Simulation summary

hybrid DFT (HSE06) run on Zn4Se3S [P-43m, No. 215] finished: theoretical Eg = 2.5 eV
DFT (r2SCAN) run on (11-3)-oriented CaLaNiFeO6 surface [Pc, No. 7] (remark: may be polar) finished: specific surface energy = 1.2 J m-2